Calculated properties

O dangling bond (backed by two Hf) with F in place of the O near the interface of amorphous HfO2 on monolayer WSe2, depth in a-HfO2 = 1.0 Å, relative to interface 2; r2SCAN+rVV10 (remark: one site in one model; not checked against measurements); passivation reaction energy (negative if exothermic) exchanging atoms with F2 molecules and O2 molecules (Fermi level at mid-gap of monolayer WSe2): -1.37 eV
O dangling bond (backed by one Ge) with F in place of the O near the interface of GeO2 on Ge(001), depth in a-GeO2 = 5.0 Å, relative to interface 2; HISS (remark: one site in one model; not checked against measurements); passivation reaction energy (negative = exothermic) with F2 and O2 molecules as reservoirs, E_F at mid-gap of Ge: -3.40 eV